First-principles data

Crystal, Symmetry, Case, Method, Remark, Result
Al4GaIn3P6As2, "Pm, monoclinic", -, PET-OMat-S+D3(BJ) (machine-learned potential), -, volume 22.7 Å³ per atom
TiSiO4 (1 0 0) surface, "Cmmm, orthorhombic", 12.6 Å thick film, SevenNet-l3i5 (machine-learned potential), -, surface energy 0.61 J/m²
Hf2ZrS2Se4, Cm, "sheet, 2 layers", r2SCAN+rVV10, doubtful, ionization energy 5.89 eV
In5AlAs6 (0 1 0) surface, "Cm, monoclinic", 19.1 Å thick film, GGA-PBEsol, -, calculated band gap 0.53 eV
NiAs-type CrTe, "P6_3/mmc, hexagonal", "Br replacing Te, Br doping level: 5.56%", HSEsol, -, net spin moment of the cell 73 μB; largest spin moment on one atom 4.087 μB
ordered CdSe0.5Te0.5 (11-20) surface, "R3m, rhombohedral", 4.5 Å thick film, PBE+D3, -, calculated band gap 2.05 eV
CuNaO2 (0 1 0) surface, "C2/m, monoclinic", 4.2 Å thick film, GGA-PBE, -, electron affinity 4.71 eV
BaSr3HF7, "Amm2, orthorhombic", -, SevenNet-0 (machine-learned potential), -, volume 17.7 Å³ per atom
ordered Hf0.6Zr0.4N, "R-3m, rhombohedral", -, GGA-PBEsol, -, density of states within about 0.4 eV of the Fermi level 0.316 states/eV per atom
Al6VY (1 0 0) surface, "I4mm, tetragonal", 10.0 Å thick film, GGA-PBEsol, -, mean distance to the nearest neighbour 2.706 Å; distance between the film's outermost nuclei 8.543 Å; shortest distance between two atoms 2.530 Å
Ga2Te2S, Cc, -, GGA-PBE, -, bulk modulus 25 GPa
AuGa, Pnma, "(100) surface, 15.5 Å film", GGA-PBEsol, doubtful: it includes the strain energy of another functional's geometry, surface energy 1.06 J/m²